Simulation summary

| crystal | symmetry | theory | calculated band gap [eV] |
|---|---|---|---|
| Al3Se2 | R-3m | DFT (r2SCAN) | 0.00 |
| PbSnO2 | Pmmn | sX-LDA | 0.28 |